Si(CH3)3(OC(CH3)(CHC(CH3)(O)))* → acac* + Si(CH3)3* on Mo(110), acac: acetylacetonate by harmonic transition-state theory on r2SCAN+rVV10//rev-vdW-DF2 (remark: the same calculation in rev-vdW-DF2 missed its lab check on barriers; it probably has a faster way to split) => log10 k_fwd (s⁻¹) at 200 °C 4.8, log10 k_fwd (s⁻¹) at 300 °C 6.1, log10 k_fwd (s⁻¹) at 400 °C 6.9, log10 of the backward rate constant in site⁻¹ s⁻¹ at 300 °C and unit coverages -0.4, log10 of the reaction probability per incident gas molecule at 300 °C 0.0
the gas-phase dissociative electron attachment e⁻ + S(OH)(OEt) → S(OH) + OEt⁻ by B2GP-PLYP-D3(BJ)//ωB97X-D3(BJ) (remark: not checked against measurements) => thermodynamic threshold (T = 0 K) 1.08 eV
gaseous TaCl4(OCH2CF3), name: tetrachloro(2,2,2-trifluoroethoxo)tantalum by binary-encounter-Bethe (BEB) theory on Hartree-Fock orbitals with an ωB97M-V threshold (remark: not checked against measurements; Hartree-Fock's electronic state may differ from DFT's) => peak electron-impact TICS 21.9 Å², peak position of the electron-impact ionization cross section 86 eV
Cl at the Σ5 (001) twist grain boundary in fcc Ir, one solute atom per 0.74 nm² by RPBE (remark: the same calculation in r2SCAN missed its lab check) => E_seg,min (from a bulk Ir substitutional site, negative if bound) -1.84 eV